HSEsol predicts that rhombohedral NiGeO3 in No. 148 has a K0 of 233 GPa. HSE06 hybrid DFT predicts that trigonal Li2BaCaSb2 in No. 164 has a lowest zone-center optical phonon frequency (negative if imaginary) of 71.03 cm-1. MACE-MPA-0 (machine-learned potential) gives monoclinic MgV2O6 in No. 12 a lowest zone-center optical phonon frequency (negative if imaginary) of 79.13 cm-1. PET-OMat-S (machine-learned potential) predicts that TaAgCo4 in F-43m has an aggregate compressional wave velocity VP of 4.919 km s⁻¹, a polycrystalline shear wave velocity of 2.536 km s⁻¹ and a θD from elastic constants of 362.4 K. r2SCAN meta-GGA predicts that tetragonal TiPt6Pd in No. 123 (pressurized to 15 GPa) has a ΔV/V of -5.063 %. rVV10 predicts that trigonal W3MoS4Te4 in No. 156 (biaxially strained by -3% in the (0001) plane) has a strain energy per atom of 25.93 meV per atom and a mean in-plane stress σ∥ (positive = tensile) of -6.530 GPa. r2SCAN meta-GGA predicts that HfSn2O6 in P-31m (+2.4% uniaxial strain along [0001]) has a volume of 12 Å3/atom. GGA-PBEsol predicts that monoclinic Ag2Li2ZrO4 in No. 12 has an E_form of -1.7 eV/atom. rVV10 predicts that Pd3TeS3Se2 in P3m1 (remark: without LO-TO splitting) has a highest phonon wavenumber at q = 0 (without LO–TO splitting) of 257 cm-1. r2SCAN meta-GGA predicts that tetragonal HfZr3Cu2 in No. 99 has a ρλ along the c-axis of 30.67 10⁻¹⁶ Ω m². GGA-PBEsol gives monoclinic Be2ZnCdTe4 in No. 6 an E_form of -0.3 eV/atom. GGA-PBEsol gives rhombohedral Ca2SSe in No. 166 (biaxially strained by -1.5% in the (0001) plane) a n∞ (orientational average) of 2.369 and a birefringence (ne − no) of 0.001. vdW-DF3-opt2 gives TiNbVW in F-43m (-0.75% biaxial strain in the (001) plane) a density of states within about 0.2 eV of the Fermi energy of 1.640 states/eV per atom, a mean Fermi velocity ⟨vF⟩ of 3.887 10⁵ m/s, a strain energy per atom of 1.396 meV per atom and a mean in-plane stress σ∥ (positive = tensile) of -1.934 GPa. DFT-LDA gives Au2Cu3In in P-62m a density of states within about 0.2 eV of the Fermi energy of 0.322 states/eV per atom. WC gives cubic AuCdCuZn in No. 216 a volume of 15 Å3/atom. GGA-PBEsol gives rhombohedral AuCd2Ga in No. 160 (remark: without LO-TO splitting) a highest phonon wavenumber at q = 0 (without LO–TO splitting) of 151 cm-1.